GGA-PBEsol run on ZrMoN2 in P-3m1, +0.5% biaxial strain in the (0001) plane finished: εzz (z normal to the (0001) plane) = -0.279 %
GGA-PBE run on tungsten molybdenum nitride WMo₃N₄ in P-3m1, (0001)-plane biaxial strain: -2% finished: εzz (z normal to the (0001) plane) = 1.153 %
GGA-PBE run on Al₂PAs in R3m, (0001)-plane biaxial strain: -2% finished: εzz (z normal to the (0001) plane) = 1.021 %
GGA-PBEsol run on SiGe in P3m1, +3% biaxial strain in the (0001) plane finished: εzz (z normal to the (0001) plane) = -1.130 %
GGA-PBE run on manganese hafnium oxide MnHfO₃ in R3c, (0001)-plane biaxial strain: +0.75% finished: εzz (z normal to the (0001) plane) = -0.771 %
GGA-PBEsol run on tin silicide Sn₃Si₇ in R3m, (0001)-plane biaxial strain: -3% finished: εzz (z normal to the (0001) plane) = 1.599 %
PBE+D3(BJ) run on Bi₄Sb₂Te₅Se in P3m1, (0001)-plane biaxial strain: +3% finished: εzz (z normal to the (0001) plane) = -3.391 %
GGA-PBEsol run on Mg₂HgSeTe₂ in P3m1, (0001)-plane biaxial strain: -1.2% finished: εzz (z normal to the (0001) plane) = 1.081 %